DFT results

Measurements on unstrained TiO2 (rutile, P42/mnm) find a smallest direct gap of 3.2 eV. With HSEsol, we obtain for rutile titania (-2% biaxial strain in the (001) plane) a calculated smallest direct gap of 3.316 eV.